Computed values

compound & space group & case & theory & remark & result \\
\hline
anatase TiO$_{2}$(101) without adsorbates & - & etch step SF6(g) → F (on 1 Ti) + SF5 (on 1 O) (SF6 breaking its S-F bond), 1.16 nm² cell & transition-state theory on rev-vdW-DF2//r2SCAN+rVV10 & not checked against measurements & base-10 logarithm of the forward rate per unoccupied site in s⁻¹, from the gas at 1 Torr, 25 °C -31.9; base-10 logarithm of the forward rate per unoccupied site in s⁻¹, from the gas at 1 Torr, 250 °C -17.0; base-10 logarithm of the forward rate per unoccupied site in s⁻¹, from the gas at 1 Torr, 600 °C -8.9; log10 of the rate constant (s⁻¹) from the adsorbed state at 25 °C -24.6; log10 of the rate constant (s⁻¹) from the adsorbed state at 250 °C -8.6 \\
NiSi$_{2}$ & Fm$\bar{3}$m & substrate-free layer, 1.55 nm thick, parallel to the (111) plane, 15 atomic layers, both faces Si-terminated and cut 0.78 Å above the next Ni layer, 300 K, current along [1-21] & PBEsol on rescaled r2SCAN geometries & not checked against measurements & ballistic conductance normalised to width 10.2 G₀/nm; ballistic conductance per unit cross-sectional area 0.505 ×10¹⁵ S/m²; Sharvin conductance per unit area relative to the bulk value 0.831; conductivity relative to bulk at the same constant relaxation time 0.735 \\